| compound | symmetry | method | result |
|---|---|---|---|
| Ca3TcO6 | R-3, #148 | r²SCAN | volume 14 Å³/atom |
| Rb2HfBr5F | I4mm, #107 | r2SCAN with spin–orbit coupling | valence split off energy 0.25 eV; valence spin splitting 0.00 meV; conduction spin splitting 0.00 meV |
| Y2InAl | P4/mmm, #123 | r²SCAN | shear modulus 29.4 GPa; Young's modulus 76.4 GPa; Poisson ratio 0.30; density 5.32 g/cm³; hydrostatic bulk modulus 63.7 GPa; universal anisotropy index 4.6 |
| La3Ni2Pt2Ge4 | Immm, #71 | r²SCAN | unscreened plasma energy of free electrons 3.35 eV; least unscreened plasma energy over polarisations 2.59 eV; lowest plasmon 13.32 eV; sunlight absorbed by an opaque piece 49 %; daylight through a 10 nm film 39 %; width of hyperbolic range 0.00 eV |